{"formula": "SiH3SiHSiH3 adsorbed on the Si-terminated HfSi(210) surface (b < c < a)", "xc": "rev-vdW-DF2", "nearest surface Hf distance from adsorbate Si [Å]": 2.56, "d_min(Si_ads-Si_surf) [Å]": 2.51, "nearest surface Hf distance from adsorbate H [Å]": 2.01, "max. Si-H bond length (adsorbate) [Å]": 1.64, "longest Si–Si bond in the adsorbed species [Å]": 2.65}